We ran r²SCAN+rVV10 with independent particles and r²SCAN+rVV10's gap, where absorption reaches 1 per μm on Cd₂P₂Se₆ (#148) (remark: by direct transitions alone, 0.66 eV above the indirect gap) and found that its absorption onset (α = 1 μm⁻¹) is 2.30 eV.